* P substituting for Al at the coincidence interface of RuAl(110) with N-terminated TiN(111), most stable site, one solute atom per 1.64 nm², matched at 13:21 surface cells, rotated by 11.3°, TiN strained by 1.7% and -1.2%: DFT (r2SCAN) (remark: an idealized interface, with no sites tried inside the TiN) r$_{min}$(P–Ru) measured from the solute 2.38 angstrom, r$_{min}$(P–Al) measured from the solute 2.93 angstrom, q$_{Bader}$ of the P solute -0.29 e, V$_{Vor}$(P solute) 12.2 Å^3